DFT results

Within PBEsol, Tl₂Al₃P₃S₃ (Pmm2) is found to have an atomic volume of 23.5 Å³ per atom. Ca₂Fe₂Pb₂C (C2/m) ((001)-plane biaxial strain: -4.5%) was studied in r2SCAN, where its lattice parameter along the a axis equals 10.86 Å, its length of lattice vector b equals 4.032 Å, its unit-cell edge length c equals 7.461 Å, its crystal density equals 7.544 g/cm^3, its average nearest-neighbour interatomic distance equals 2.246 Å and its shortest center-to-vertex distance in the C coordination polyhedron equals 1.745 Å. pyrite-type SiN₂ ((001)-plane biaxial strain: -2.4%) was studied in PBEsol, where its direction-averaged hole mass mh (harmonic mean) equals 0.711 m_0, its ΔE vs. the undeformed cell equals 24.08 meV/atom and its avg. in-plane stress (+ = tension) equals -22.97 GPa. Rh₃Ga (Fm3̄m) was studied in PBEsol, where its near-Fermi-level density of states (DOS, window half-width ≈ 0.2 eV) equals 1.710 states/eV per atom, its average Fermi velocity equals 1.639 10⁵ m/s, its degree of spin polarisation around EF equals -29.51 % and its highest spin moment of any atom equals 0.420 μ_B. Ga₂GeTe (Aem2) was studied in r2SCAN, where its atomic volume equals 26.6 Å³ per atom. Within TASK, Ga₂S₂Te (I4₁md) is found to have a direction-averaged hole mass mh (harmonic mean) of 1.925 m_0. Within r2SCAN, Ag₃Rh₃Ir₆Al₄ (Cm) (under an applied pressure of 2 GPa) is found to have an atomic volume of 14.4 Å³ per atom. Within HISS, CaTiH₄ (R3̄m) (using the SrTiH₄ cell parameters) is found to have a near-Fermi-level density of states (DOS, window half-width ≈ 0.2 eV) of 0.177 states/eV per atom, a Hill shear modulus of 49.32 GPa, an E_VRH of 112.5 GPa, a C11 of 110.3 GPa, a C12 of 25.00 GPa and a C13 of 17.63 GPa. Within r2SCAN+D3(BJ), Hf3S3Se2Te (Cm) is found to have an atomic volume of 24.6 Å³ per atom. Within HSE06+D3(BJ), LaIBr (P2₁/m) is found to have a calculated band-gap energy of 0.00 eV. Within PBEsol, a 2D sheet of As₂Se₃ (strained +1.2% along both in-plane axes) (remark: without LO-TO splitting) is found to have a top zone-centre optical mode of 256 cm^-1. Mn₄GaZn (Cmmm) was studied in MGGAC, where its calculated band-gap energy equals 0.00 eV. Within HSE06, Ge2Nb2O7 (C2/m) is found to have a crystal density of 4.200 g/cm^3, an average nearest-neighbour interatomic distance of 1.892 Å, a lattice parameter along the a axis of 6.308 Å, a length of lattice vector b of 9.433 Å, a β (conventional cell) of 106.3 deg and a Ge-site bond length averaged over the 6 nearest neighbours of 2.412 Å. CrFe2Co (I-4m2) (on the lattice of CrFe2Rh) was studied in PBEsol+DMFT, where its maximum long-time d-shell magnetic moment in the paramagnetic phase equals 1.402 μ_B, its maximum short-time (τ = 0) d-shell moment equals 2.336 μ_B and its QP mass enhancement equals 2.681. Within SevenNet-l3i5 (machine-learned potential), MgB2S4 (I4/m) is found to have a Hill shear modulus of 21.66 GPa, an E_VRH of 52.45 GPa, a C11 of 47.39 GPa, a C12 of 16.40 GPa, a C13 of 9.06 GPa and a C33 of 126.4 GPa. Within r2SCANh, ordered Rb₂Zn₀.₅Cd₀.₅Ge₀.₅Sn₀.₅ (Cm) (using the Rb₄ZnCdPbSn cell parameters) is found to have a calculated min. direct gap of 0.972 eV. Zn₅MnPt₆ (Immm) was studied in r2SCAN (remark: not the ground state), where its formation energy from the elements equals -0.65 eV per atom. Within SOGGA, ordered GdNi₄Si₀.₅Ge₀.₅ (Immm) (remark: doubtful: it includes the strain energy of another functional's geometry) is found to have a formation energy from the elements of -0.59 eV per atom. Within RPA@r2SCAN, CsLaO2 (R-3m) (remark: doubtful: it includes the strain energy of another functional's geometry) is found to have a formation energy from the elements of -2.77 eV per atom. Within PBEsol, ordered Sn₀.₇₅Ge₀.₂₅O (P2/c) is found to have an atomic volume of 16.8 Å³ per atom. Ag₂ZnSnS₃Te (Cm) was studied in PBEsol, where its atomic volume equals 24.1 Å³ per atom. Within PBEsol, Pt₇Ni₅ (Pmm2) ((010)-plane biaxial strain: -2%) is found to have a near-Fermi-level density of states (DOS, window half-width ≈ 0.4 eV) of 1.441 states/eV per atom, a degree of spin polarisation around EF of -36.77 %, a highest spin moment of any atom of 0.796 μ_B, a ΔE vs. the undeformed cell of 11.48 meV/atom and an avg. in-plane stress (+ = tension) of -6.545 GPa. Within HSE06+D3(BJ), VSSe (Cm) is found to have a total magnetic moment per atom of 0.33 Bohr magnetons per atom. Within rVV10, NOCl (Pnma) (under an applied pressure of 1 GPa) is found to have a calculated min. direct gap of 1.496 eV.